Computed values

Q: What does DFT (r2SCAN) give for the Zn-H pair (Zn on Cu's site and interstitial H) in Cu (Fm-3m) (108-site supercell, 3.99 Å apart, sharing 1 host neighbour, H beside 6 Cu) (remark: not checked against measurements)?
A: The pair binding energy (positive when binding is favorable) is -0.001 eV.

Task: estimate the r2SCAN+rVV10//rev-vdW-DF2 result for CH3CH(CH3)NC(CH3)NC(CH3)CH3 adsorbed on Al/Cu-terminated θ-CuAl2(101) (remark: the same calculation in rev-vdW-DF2 missed its lab check).
Answer: E_ads (negative if bound) -2.57 eV and reaction energy to form it from the gases CH4, NH3 and H2 6.37 eV

Task: estimate the r2SCAN with half a core hole result for an O atom (neighbours Zn at 1.95 Å (which has 4 O), Zn at 2.00 Å (4 O), Zn at 2.02 Å (4 O), In at 2.13 Å (5 O)) in amorphous In-Zn mixed oxide with a molar In-to-Zn ratio of 1:1 (pristine structure from quench run 7, 1 eV line broadening, absolute energy scale set by the measured peak of ZnO) (remark: such values missed their lab check; a learned potential made the glass).
Answer: O K-edge absorption threshold (taken at a cross-section of 0.25 Mb) 531.91 eV, O K-edge absorption centroid position in the 528–548 eV window 538.86 eV, location of the 1st of 4 maxima in the O K-edge absorption cross-section 534.3 eV, O K-edge NEXAFS peak energy (2nd peak out of 4) 536.3 eV, O K-edge XANES peak position (peak 3 of 4) 538.3 eV and position of the 4th of 4 absorption peaks at the O K edge 543.8 eV

Task: estimate the r2SCAN molecular dynamics result for one impact of a neutral 35 eV Ar atom on clean MgO(100) (normal incidence, aimed 0.1 Å from the highest atom (O), path passing 0.09 Å from O at the top and 0.10 Å from Mg 2.1 Å below the top, slab at 0 K, depth below the host's highest atom (negative above)) (remark: the total energy wasn't well conserved; one trajectory, not a mean).
Answer: potential energy change at 198.4 fs 11.62 eV

Task: estimate the DFT (r2SCAN) result for a periodically ordered alloy containing 1 N_As per 8 As lattice sites in GaAs (gallium arsenide) (F-43m, cubic) (electrically neutral F-43m cell of Ga8As7N, tensile test along [111], fully relaxed apart from the imposed strain).
Answer: strain energy at 1% tensile strain 0.9 meV/atom, strain energy at 2.5% tensile strain 5.6 meV/atom, strain energy at 3.8% tensile strain 12.5 meV/atom, strain energy at 4.4% tensile strain 16.8 meV/atom, strain energy at 5% tensile strain 21.9 meV/atom and strain energy at 6.2% tensile strain 33.2 meV/atom

Q: What does r2SCAN ΔSCF on r2SCAN+rVV10 geometries give for a Cl atom (in Cl3HOTa; bonded to Ta; accepting an H bond from O; one of 2 alike) of the adsorbed product of the step O-TaCl4* + H2O → O-TaCl3(OH)* + HCl (earlier: TaCl5 binds at O-H and loses Cl as HCl) on amorphous InGaZnO4 with a surface OH density of 6.9 nm⁻² (adsorbate coverage of 0.86 per nm²) (remark: not checked against measurements; one small patch, and a learned potential made the glass; the surface is metastable, as it has a lower form; the product may have lower forms)?
A: The core-level Cl 2p3/2 binding-energy shift relative to Cl bonded to Ta in gaseous TaCl5, a mean over 5 such atoms is -2.41 eV, the Cl 2p3/2 CLS, initial-state component, relative to Cl bonded to Ta in TaCl5(g), 5-atom mean is -1.66 eV and the final-state (screening) contribution to the Cl 2p3/2 binding-energy shift relative to Cl bonded to Ta in gaseous TaCl5, averaged over 5 such atoms is -0.75 eV.

Q: What does r2SCAN+rVV10 give for the reaction Mg-O + HF → Mg-F + H-O of one molecule with one Mg-O bond in MgAl2O4 with an amorphous structure (site: one bond selected for low TS energy, length: 2.01 Å, attacked Mg neighbours: 5 O, leaving O neighbours: 2 Al + 1 Mg, angles to the bond at O: 98°, 151°) (remark: barely checked against measurements; a learned potential made the glass; probably about 0.2 eV too low, to judge by coupled cluster on molecules; the search is unsure in glasses with a metal; the attacked bond doesn't fully break)?
A: The reaction barrier measured from the free molecule and the empty glass is -0.50 eV.

Q: What does hybrid DFT (HSE06) give for a molybdenum substitutional on silicon (MoSi) in 4H-SiC (4H polytype, charge -1, spin 3/2, on the quasi-cubic site of Si, about Cs symmetry, nucleus: Si with 4 C at 1.83 to 1.89 Å, 3.12 Å from the atom with the most spin, mean of 2 alike) (remark: the isotropic part lacks core polarization)?
A: The ²⁹Si isotropic hyperfine coupling constant is -12.4 MHz and the ²⁹Si dipolar hyperfine coupling T (A∥ = a_iso + 2T) is -0.87 MHz.

Q: What does PBEsol on r2SCAN+rVV10 geometries give for a shorted capacitor of polar (Pca21) Hf0.5Zr0.5O2 (001) between W(110) electrodes (8 cation planes thick, ordered alloy, bcc W strained to fit the film, single domain, polarization counted from cubic fluorite, with Sn in place of all the outermost cations at its top interface, polarized away from the top interface) (remark: not checked against measurements; an interface reacted)?
A: The Δ(E_CBM − E_F) at the top interface relative to the stoichiometric termination is 0.78 eV.

Task: estimate the r2SCAN+rVV10 result for iPrOH adsorbed on GaN(0001), with OH on three in four of the top Ga atoms and H2O on the rest (coverage 0.95 per nm², intact) (remark: the slab has an unscreened polarization field; the surface is metastable, as it has a lower form).
Answer: net QTAIM charge of the adsorbate 0.01 e and VL shift upon adsorption -0.45 eV

Task: estimate the rev-vdW-DF2 result for the reaction TiCpCl3* → Ti(cyclo[CCHCHCHCH])Cl3* + H* on Al-terminated γ-TiAl(110) precovered with 5.8 C2H5 per nm² (slab cell with a surface area of 1.37 nm²) (remark: this method missed its lab check on clean surfaces' barriers; the surface itself rearranges; may include a further rebuilding of the surface; it binds differently on the clean surface).
Answer: transition-state energy relative to that on the clean surface, both referenced to the gas phase 2.07 eV

Task: estimate the RPBE//rev-vdW-DF2 result for the reaction RhCp(CO)2(g) + 25/4 O2(g) → Rh(s) + 5 CO2(g) + 2 CO(g) + 5/2 H2O(g) (remark: this method missed its lab check, putting depositions too far uphill).
Answer: electronic energy change of the reaction, ΔE -24.57 eV, Gibbs reaction energy at 200 °C, all gases at 1 bar each -25.80 eV, Gibbs reaction energy at 300 °C, all gases at 1 bar each -26.07 eV and Gibbs reaction energy at 400 °C, all gases at 1 bar each -26.35 eV

Q: What does rev-vdW-DF2 with spin-orbit coupling give for a bilayer of GaSe-type GaInSe2 (Se-Ga-In-Se from the bottom) in AbbA CbbC stacking (site letters run upward through the stack, cations lowercase and anions uppercase) (remark: not checked against measurements)?
A: The VBM energy at 0.19 of the way from Γ to K, with the vacuum level above the slab set to zero is -5.893 eV, the fraction of the VBM probability density in layer 1 from the bottom is 38 %, the fraction of the VBM probability density in layer 2 from the bottom is 62 %, the Γ-point CB edge position vs. top vacuum level is -5.018 eV, the layer 1 contribution to the CBM (layers counted from the bottom) is 59 % and the layer 2 contribution to the CBM (layers counted from the bottom) is 41 %.

Task: estimate the rev-vdW-DF2 result for the band of the rock of CH2 bonded to C and Si (mixed with the rock of CH3 bonded to C; rock of CH2 bonded to two C; one mode per cell) at the reacting site before the step O-H* + O-Si(nPr)Cl2* → (O)2Si(nPr)Cl* + HCl (earlier: Si(nPr)Cl3 binds at O-H and loses Cl as HCl) on amorphous SiO2 surface with 4.1 OH groups per nm² (1.5 nm² per periodic cell) (remark: such values missed their lab check in r2SCAN+rVV10; one small patch, and a learned potential made the glass).
Answer: vibrational frequency in the harmonic approximation 789 cm-1

Q: What does RPBE give for diffusion of the Si self-interstitial along the (211) twin boundary in C11b WSi2 (remark: not checked against measurements)?
A: The segregation energy of the defect from the WSi2 lattice interior (negative = trapped at the boundary) is -3.81 eV.

Q: What does r2SCAN on r2SCAN+rVV10 geometries give for one He atom in GeSe with an amorphous structure (remark: not checked against measurements; a learned potential made the glass)?
A: The E_sol (most stable site, vs. free gas, < 0 if bound, median of 5 cells) is 0.11 eV.